First-principles data

[DFT-r2SCAN] Ba3AcIr2O9 in No. 194: field gradient Vzz (Ir) = 30.8 ×10²¹ V/m², field gradient's asymmetry (Ir) = 0.00, quadrupole coupling size (Ir) = 608 MHz, highest NQR line (Ir) = 304 MHz
[r2SCAN+SOC] Ti6VNi5 in No. 10: magnetic anisotropy constant = 0.0031 MJ/m³, magnetic anisotropy energy = 0.0032 meV per magnetic atom
[r2SCAN+rVV10] Rb2Au2PaTe4 in No. 12, Mössbauer signal from 197Au nuclei: quadrupole splitting (Au) = 4.40 mm/s, field gradient Vzz (Au) = 40.9 ×10²¹ V/m², field gradient's asymmetry (Au) = 0.29
[DFT-r2SCAN] NiPtGa2 in No. 12: field gradient Vzz (Pt) = 16.2 ×10²¹ V/m², field gradient's asymmetry (Pt) = 0.94